Simulation summary

1. GaSF (R3m), sheet, 2 layers: DFT (LDA) (remark: doubtful) electron affinity 3.89 eV
2. (11-20) BaRuPtO6 surface (P312, No. 149), d_slab = 10.5 Å: optB88-vdW electron affinity 5.30 eV
3. (100) Ra2GeO4 surface (I4/mmm, No. 139), d_slab = 10.1 Å: r²SCAN+D3(BJ) electron affinity 1.80 eV
4. (110) KNa2Sb surface (Fm-3m, No. 225), d_slab = 10.9 Å: vdW-DF-cx electron affinity 2.03 eV; vs experimental value: KNa2Sb (cubic, Fm-3m): electron affinity 1 eV (p-type)
5. (010) Mg2Zn2Se3Te surface (Cm, No. 8), d_slab = 6.3 Å: MS1 electron affinity 3.14 eV
6. TlCdSbBr6 (P312), (11-20) surface, 14.3 Å film: DFT (LDA) electron affinity 3.93 eV
7. Re2SeTe3 (P-1, No. 2), free-standing 2D crystal, number of layers: 1: rev-vdW-DF2 electron affinity 3.78 eV
8. TiSn2S6, vanadium-on-Sn substitution in a sheet, 12.5% V substitution: DFT-HSE06 electron affinity 6.01 eV
9. (001) Li9BiSb2 surface (Immm, No. 71), d_slab = 13.9 Å: WC electron affinity 2.71 eV
10. TiSnPtSe6 (P312, No. 149), free-standing 2D crystal, N = 2 layers: r²SCAN+rVV10 electron affinity 5.39 eV
11. SrBiO2Br (P21/m), (110) surface, 10.8 Å film: DFT-HSE06 electron affinity 2.37 eV
12. (100) CaAl2Te4 surface (P4/nbm, No. 125), d_slab = 12.0 Å: DFT-HSE06 electron affinity 3.71 eV
13. ScOBr, free-standing 2D crystal: DFT-r2SCAN electron affinity 3.90 eV
14. (110) Co2V2O7 surface (C2/m, No. 12), d_slab = 9.8 Å: HSEsol electron affinity 4.61 eV
15. (110) La2AuP2O surface (C2/m, No. 12), d_slab = 4.0 Å: DFT-HSE06 electron affinity 2.44 eV
16. Cd3S2Se (Cc), (010) surface, 10.9 Å film: DFT-HSE06 electron affinity 4.15 eV
17. (11-20) YAgOSe surface (R-3m, No. 166), d_slab = 3.9 Å: HISS electron affinity 3.44 eV
18. (11-20) SrCaCu2P2 surface (P-3m1, No. 164), d_slab = 8.0 Å: N12 electron affinity 2.33 eV
19. (100) Ga3Al2P5 surface (C2, No. 5), d_slab = 12.9 Å: DFT-HSE06 electron affinity 3.32 eV
20. (110) Cu2HgGeS2Te2 surface (Fmm2, No. 42), d_slab = 5.8 Å: DFT-HSE06 electron affinity 4.99 eV
21. (010) MgCd5Te6 surface (Cm, No. 8), d_slab = 6.9 Å: DFT-PBEsol electron affinity 3.72 eV
22. (010) Cu2HgSiS3Se surface (Cm, No. 8), d_slab = 7.8 Å: DFT-HSE06 electron affinity 4.28 eV
23. (010) BeZnTe2 surface (Pmc21, No. 26), d_slab = 21.4 Å: DFT-r2SCAN electron affinity 3.13 eV
24. WMoS3Te (Cm, No. 8), free-standing 2D crystal, number of layers: 1: HSE06@PBE (remark: doubtful) electron affinity 4.17 eV